First-principles data

Task: estimate the PBEsol result for Y5SiSe4 [I4/m].
Answer: bulk modulus B0 82 GPa

Task: estimate the MACE-MPA-0 (machine-learned potential) result for MnNi14Sn [P4/mmm].
Answer: bulk modulus B0 188 GPa

Task: estimate the PBEsol result for TlLiKSb [R3m].
Answer: bulk modulus B0 18 GPa

Q: What does PET-MAD-S 1.6 (machine-learned potential) give for Sc6Zn5In [Cmmm]?
A: The bulk modulus B0 is 73 GPa.

Task: estimate the EAM (force field) result for AgPt6Zr [Amm2].
Answer: bulk modulus B0 191 GPa

Q: What does HISS give for Cu4Cd3Rh [I4/mmm]?
A: The bulk modulus B0 is 101 GPa.

Q: What does SevenNet-0 (machine-learned potential) give for Ca2Sc3GaB4O14 [R3]?
A: The bulk modulus B0 is 82 GPa.

Task: estimate the PET-OMat-S (machine-learned potential) result for Pt2GeSn [Fdd2].
Answer: bulk modulus B0 122 GPa

Q: What does SevenNet-l3i5 (machine-learned potential) give for Sn4CuCoNi2 [P-3m1]?
A: The bulk modulus B0 is 105 GPa.

Task: estimate the PET-OMat-S (machine-learned potential) result for Cu2Fe3Ir3 [Cmmm].
Answer: bulk modulus B0 188 GPa

Task: estimate the PET-OMat-S (machine-learned potential) result for Ta8Ge [I4/mmm] (remark: doubtful: the cell is unstable against strain in DFT).
Answer: bulk modulus B0 180 GPa

Q: What does MACE-MPA-0 (machine-learned potential) give for NiCo4Pt [P3m1]?
A: The bulk modulus B0 is 206 GPa.